KMnF4 (P2_1/c, monoclinic), (010)-oriented surface, 11.5-Å-thick slab by PBEsol+U -> largest local spin magnetic moment μ_spin 3.748 μ_B
Na3NpO4 (Fmmm, orthorhombic) by HLE16 -> largest local spin magnetic moment μ_spin 2.861 μ_B